Computed values

one-shot HSE06 on r2SCAN+rVV10 orbitals and geometries predicts that a vacuum-separated HfO2 (001) slab containing 6 cation layers and constructed from the monoclinic structure (space group P21/c) (with 1 × (3 O replaced by 2 N) on each face per 26 Å² cell) (remark: not checked against measurements; the k-mesh can miss a band edge) has a mean IE of the two faces of 7.48 eV, an electron affinity E_vac − EC (avg. of both sides) of 2.76 eV and a computed band-gap energy (counting any surface states) of 4.72 eV.
one-shot HSE06 on r2SCAN+rVV10 orbitals and geometries predicts that a substrate-free Hf0.5Zr0.5O2 film with a thickness of 5 cation layers, cut parallel to the (111) plane of the polar Pca21 crystal (polar axis c, Hf and Zr in alternate planes, with 4 H2O taken up on each face per 45 Å² cell) (remark: this method missed its lab check; some molecules are loosely bound and turn easily; sensitive to the arrangement of H; the k-mesh can miss a band edge) has an IP (bulk VBM, P⁺ surface) of 5.90 eV and a depth of the bulk valence band maximum below the vacuum level of the negative polar face of 7.35 eV.